{"formula": "δ-Ni2Al3", "case": "uniaxially strained by -2% along [11-20]", "xc": "MACE-MPA-0 (machine-learned potential)", "lowest zone-center optical phonon frequency (negative if imaginary) [cm-1]": 181.7}
{"formula": "AuLu2O2", "sg": "I4/mmm, tetragonal", "xc": "optB88-vdW", "DOS near EF (about ±0.2 eV) [states/eV per atom]": 0.186}
{"formula": "HfZrTa2N4", "sg": "Pmm2", "xc": "DFT-r2SCAN", "formation energy per atom [eV atom⁻¹]": -1.55}
{"formula": "Ta2Se5", "sg": "Cmmm, orthorhombic", "xc": "r²SCAN+D3(BJ)-ATM", "DOS near EF (about ±0.2 eV) [states/eV per atom]": 0.556}